Simulation summary

According to DFT-r2SCAN, triclinic CaSrI2Br2 (P-1, triclinic) has a formation energy of -2.2 eV atom⁻¹.

At the SCAN+rVV10 level, trigonal Ge3STe5 (P3m1, trigonal) (remark: doubtful) shows a mean density of states in a window of roughly ±0.2 eV centred on E_F of 0.411 states/eV per atom.

According to vdW-DF3-opt1, orthorhombic Mo5Si (Cmmm, orthorhombic) has a volume of 15 A^3/atom.

At the SCAN level, NiAs-type BaO (P6_3/mmc, hexagonal) (uniaxial [1-100] strain of -2.4%) shows a computed band-gap energy of 2.9 eV. As measured, unstrained BaO (rocksalt, Fm-3m) has a band gap of 4.0 eV.

According to PET-OMAD-S (machine-learned potential), tetragonal Ru2MoSi (P4/mmm, tetragonal) has a B_0 of 274 GPa.

At the rVV10 level, rhombohedral Mg2AsPSe6 (R3, rhombohedral) shows a volume of 25 A^3/atom.

At the DFT-HSE06 level, orthorhombic TaBiO4 (Cmc2_1, orthorhombic) shows a computed band-gap energy of 4.1 eV. When TaBiO4 (phase not stated) is measured, the band gap is 2.6 eV.

According to SevenNet-l3i5 (machine-learned potential), tetragonal Sn4Rh4Ca3Sr (I4mm, tetragonal) has a highest Γ-point phonon frequency of the simulation cell of 180.3 cm-1 and a ΔE_mix vs. P4/nmm SrRhSn and P4/nmm CaRhSn of 4.834 meV per atom.

According to DFT (LDA), rhombohedral AlB3As4 (R3m, rhombohedral) (pressurized to 8 GPa) has a computed band-gap energy of 0.0 eV.

According to DFT (LDA), trigonal PtZr2S4Se2 (P3m1, trigonal) (remark: doubtful: it includes the strain energy of another functional's geometry) has a formation energy of -1.2 eV atom⁻¹.

At the evGW0@r²SCAN level, LiCaCoH6 (F-43m) shows a computed band-gap energy of 4.0 eV.

At the DFT-PBEsol level, Zr2O (P-31m) shows a phonon-limited in-plane resistivity ρ_ab at room temperature of 71.91 μΩ-cm, a phonon-induced electrical resistivity in the c direction at room temperature of 29.46 μΩ-cm, a λ_e-ph of 0.312 and a 300 K electron mean free path of 5.304 nm.